First-principles data

At the r²SCAN+D4 level, the neutral sodium vacancy (V_Na) (site 1 of 2) in TlNa2SbI6 (R3) (30-atom supercell, referenced to the pure elements) (remark: doubtful: it includes the strain energy of another functional's geometry) shows a ΔEf of 3.53 eV.